Simulation summary

trigonal lithium uranium bromide Li₂UBr₆ (space group No. 163), two-dimensional structure, 1-layer-thick film by HSE06+D3(BJ) (remark: not the ground state) => hole conductivity effective mass (directional harmonic mean) 2.804 m₀, largest on-site spin moment 1.952 μB
monoclinic In₂Al₂PSb₃ (space group No. 8), (010) face, 10.9-Å-thick slab by BEEF-vdW (remark: doubtful: it includes the strain energy of another functional's geometry) => specific surface energy 0.51 J m⁻²
monoclinic Pt₅Al intermetallic (space group No. 12), (110) face, 10.9-Å-thick slab by DFT-HSE06 => work function Φ 5.15 eV
monoclinic Ti₃NbGe₅Si₃ (space group No. 3) by optB86b-vdW => near-Fermi-level density of states (DOS, window half-width ≈ 0.4 eV) 0.324 states/eV per atom
Ta2N (space group P-31m), Bi substituting for Ta, 1 in 18 by TM => near-Fermi-level density of states (DOS, window half-width ≈ 0.4 eV) 0.402 states/eV per atom
orthorhombic Pb₃SeTe₂ (space group No. 71) by LAK => average volume per atom 35.4 Å3/atom
tetragonal scandium titanium niobium germanide Sc₂TiNbGe₂ (space group No. 115), (001) face, 22.0-Å-thick slab by DFT-r2SCAN => specific surface energy 1.01 J m⁻²
tetragonal InAl₂P₂As (space group No. 119) by HISS => calculated smallest direct gap 2.825 eV, hole conductivity effective mass (directional harmonic mean) 0.286 m₀